Simulation summary

We ran rVV10 on triclinic C12H4N2Te2 (P-1) and found that its shear modulus (Hill average) is 3.92 GPa, its Young's modulus (Hill average) is 10.69 GPa and its Poisson's ratio (Hill average) is 0.362.
When monoclinic Cu3Pt2Rh2 (C2/m) is calculated with PET-OMat-S (machine-learned potential), the shear modulus (Hill average) is 70.03 GPa, the Young's modulus (Hill average) is 187.1 GPa, the Poisson's ratio (Hill average) is 0.336, the longitudinal speed of sound in a polycrystal is 4.564 km/s, the transverse speed of sound in a polycrystal is 2.269 km/s and the elastic Debye temperature is 316.7 K.
When tetragonal SnNiPd6 (P4/mmm) is calculated with PET-OMat-S (machine-learned potential), the shear modulus (Hill average) is 41.62 GPa, the Young's modulus (Hill average) is 114.6 GPa, the elastic constant C11 is 227.7 GPa, the elastic constant C12 is 98.86 GPa, the elastic constant C13 is 139.7 GPa and the elastic constant C33 is 183.9 GPa.
We ran SevenNet-0 (machine-learned potential) on triclinic ZnHg2CdS4 (P1) and found that its shear modulus (Hill average) is 15.62 GPa, its Young's modulus (Hill average) is 42.65 GPa, its highest zone-centre vibration of the computed cell is 280.6 cm⁻¹, its energy relative to the I-42m order is 3.991 meV/atom, its Poisson's ratio (Hill average) is 0.365 and its longitudinal speed of sound in a polycrystal is 3.541 km/s.
When hexagonal ordered Hg0.5Zn0.5Te (P6_3mc) is calculated with LDA, the shear modulus (Hill average) is 18.71 GPa, the Young's modulus (Hill average) is 49.85 GPa, the elastic constant C11 is 74.25 GPa, the elastic constant C12 is 38.88 GPa, the elastic constant C13 is 32.57 GPa and the elastic constant C33 is 89.68 GPa.
When monoclinic Zr5Sc (Cm) is calculated with SevenNet-0 (machine-learned potential), the shear modulus (Hill average) is 7.48 GPa, the Young's modulus (Hill average) is 21.76 GPa, the Poisson's ratio (Hill average) is 0.455, the longitudinal speed of sound in a polycrystal is 3.924 km/s, the transverse speed of sound in a polycrystal is 1.127 km/s and the elastic Debye temperature is 133.5 K.
When tetragonal ordered Ta1.5Nb0.5Mo (I4/mmm) (ordered, space group I4/mmm, 67% unlike pairs) is calculated with PET-OMAD-S (machine-learned potential), the shear modulus (Hill average) is 41.33 GPa, the Young's modulus (Hill average) is 115.8 GPa, the highest zone-centre vibration of the computed cell is 223.5 cm⁻¹, the energy relative to the P4/mmm order is 15.59 meV/atom, the Poisson's ratio (Hill average) is 0.401 and the longitudinal speed of sound in a polycrystal is 4.263 km/s.
When trigonal Ga3InP3Sb (P3m1) is calculated with PBEsol, the shear modulus (Hill average) is 35.90 GPa, the Young's modulus (Hill average) is 91.34 GPa, the elastic constant C11 is 115.8 GPa, the elastic constant C12 is 48.34 GPa, the elastic constant C13 is 31.80 GPa and the elastic constant C33 is 146.6 GPa.
When As4Se3 (R-3m) is calculated with rev-vdW-DF2, the shear modulus (Hill average) is 29.24 GPa, the Young's modulus (Hill average) is 72.66 GPa, the elastic constant C11 is 114.3 GPa, the elastic constant C12 is 34.89 GPa, the elastic constant C13 is 31.61 GPa and the elastic constant C33 is 45.15 GPa.
We ran SevenNet-0 (machine-learned potential) on tetragonal SnNiIr2 (P4/mmm) and found that its shear modulus (Hill average) is 47.96 GPa, its Young's modulus (Hill average) is 133.6 GPa, its elastic constant C11 is 280.9 GPa, its elastic constant C12 is 183.7 GPa, its elastic constant C13 is 183.1 GPa and its elastic constant C33 is 226.6 GPa.
We ran PET-OMat-S (machine-learned potential) on orthorhombic Mo6W5Nb (Immm) and found that its shear modulus (Hill average) is 124.4 GPa, its Young's modulus (Hill average) is 322.5 GPa, its Poisson's ratio (Hill average) is 0.296, its longitudinal speed of sound in a polycrystal is 5.615 km/s, its transverse speed of sound in a polycrystal is 3.022 km/s and its elastic Debye temperature is 397.5 K.
When cubic TaGaBa2O6 (Fm-3m) is calculated with PBEsol, the shear modulus (Hill average) is 90.87 GPa, the Young's modulus (Hill average) is 231.2 GPa, the Poisson's ratio (Hill average) is 0.272, the longitudinal speed of sound in a polycrystal is 6.041 km/s and the transverse speed of sound in a polycrystal is 3.379 km/s.
When tetragonal MnV4 (I4/m) is calculated with MACE-MPA-0 (machine-learned potential), the shear modulus (Hill average) is 76.73 GPa, the Young's modulus (Hill average) is 204.9 GPa, the elastic constant C11 is 325.4 GPa, the elastic constant C12 is 161.1 GPa, the elastic constant C13 is 139.5 GPa and the elastic constant C33 is 334.6 GPa.
We ran PET-MAD-S 1.6+D3(BJ) (machine-learned potential) on orthorhombic AuFr4Br3 (Cmmm) (remark: doubtful: it relaxed to a cell whose proportions differ from the given one's by over 8%) and found that its shear modulus (Hill average) is 3.00 GPa, its Young's modulus (Hill average) is 8.38 GPa, its Poisson's ratio (Hill average) is 0.395, its longitudinal speed of sound in a polycrystal is 1.733 km/s, its transverse speed of sound in a polycrystal is 0.723 km/s and its elastic Debye temperature is 67.00 K.
When orthorhombic ordered Ti0.75Hf0.25C (Cmmm) is calculated with MACE-MPA-0 (machine-learned potential), the shear modulus (Hill average) is 191.1 GPa, the Young's modulus (Hill average) is 457.4 GPa, the Poisson's ratio (Hill average) is 0.197, the longitudinal speed of sound in a polycrystal is 8.454 km/s, the transverse speed of sound in a polycrystal is 5.194 km/s and the elastic Debye temperature is 771.0 K.
We ran PET-OMat-S (machine-learned potential) on orthorhombic ordered In0.5Ga0.5As (Pmm2) (remark: doubtful: the cell is unstable against strain in DFT) and found that its shear modulus (Hill average) is 15.08 GPa, its Young's modulus (Hill average) is 41.65 GPa, its Poisson's ratio (Hill average) is 0.381, its longitudinal speed of sound in a polycrystal is 3.503 km/s, its transverse speed of sound in a polycrystal is 1.535 km/s and its elastic Debye temperature is 185.0 K.
When tetragonal Bi2SnZn (P4/mmm) is calculated with PET-OMat-S (machine-learned potential), the shear modulus (Hill average) is 5.64 GPa, the Young's modulus (Hill average) is 16.26 GPa, the elastic constant C11 is 50.92 GPa, the elastic constant C12 is 44.30 GPa, the elastic constant C13 is 38.94 GPa and the elastic constant C33 is 75.15 GPa.
When tetragonal Bi2Lu2Cs2S (I4/mmm) is calculated with PET-OMat-S (machine-learned potential), the shear modulus (Hill average) is 14.87 GPa, the Young's modulus (Hill average) is 36.96 GPa, the elastic constant C11 is 80.64 GPa, the elastic constant C12 is 18.41 GPa, the elastic constant C13 is 4.54 GPa and the elastic constant C33 is 29.58 GPa.
We ran MACE-MPA-0 (machine-learned potential) on tetragonal SnSi4CGe4 (I-4m2) and found that its shear modulus (Hill average) is 23.04 GPa, its Young's modulus (Hill average) is 62.67 GPa, its elastic constant C11 is 107.3 GPa, its elastic constant C12 is 43.30 GPa, its elastic constant C13 is 66.52 GPa and its elastic constant C33 is 109.9 GPa.
When orthorhombic Cr2Ti2CN3 (Cmm2) is calculated with MACE-MPA-0 (machine-learned potential), the shear modulus (Hill average) is 123.1 GPa, the Young's modulus (Hill average) is 314.0 GPa, the Poisson's ratio (Hill average) is 0.275, the longitudinal speed of sound in a polycrystal is 8.222 km/s, the transverse speed of sound in a polycrystal is 4.579 km/s and the elastic Debye temperature is 730.6 K.
When tetragonal W7Ta (P4/mmm) is calculated with EAM (force field), the shear modulus (Hill average) is 144.9 GPa, the Young's modulus (Hill average) is 373.4 GPa, the elastic constant C11 is 491.5 GPa, the elastic constant C12 is 190.4 GPa, the elastic constant C13 is 202.8 GPa and the elastic constant C33 is 473.3 GPa.
When rhombohedral NiFe5Mn (R3m) is calculated with MACE-MPA-0 (machine-learned potential), the shear modulus (Hill average) is 50.72 GPa, the Young's modulus (Hill average) is 132.6 GPa, the elastic constant C11 is 223.4 GPa, the elastic constant C12 is 70.26 GPa, the elastic constant C13 is 41.01 GPa and the elastic constant C33 is 280.7 GPa.
We ran PET-OMat-S (machine-learned potential) on rhombohedral VCr3MgTe8 (R3m) and found that its shear modulus (Hill average) is 13.77 GPa, its Young's modulus (Hill average) is 36.44 GPa, its elastic constant C11 is 58.40 GPa, its elastic constant C12 is 32.91 GPa, its elastic constant C13 is 20.14 GPa and its elastic constant C33 is 50.29 GPa.
When trigonal Sn4CGe3 (P3m1) is calculated with r2SCAN, the shear modulus (Hill average) is 31.18 GPa, the Young's modulus (Hill average) is 79.78 GPa, the elastic constant C11 is 96.50 GPa, the elastic constant C12 is 42.41 GPa, the elastic constant C13 is 31.93 GPa and the elastic constant C33 is 141.2 GPa.